Computed values

Sc3InN4 in Pm-3m by optB86b-vdW -> volume per atom 11.7 Å3/atom
AsIrTe in Pca21 by DFT (PBEsol) -> computed smallest valence-to-conduction band gap at the same k-point 1.194 eV
Ni5Re in Cmmm by hybrid DFT (HSE06) -> lowest zone-center optical phonon frequency (negative if imaginary) 140.0 cm⁻¹
BiCs3O9Ta2 in P-3m1 by DFT (PBEsol) -> computed band gap 0.51 eV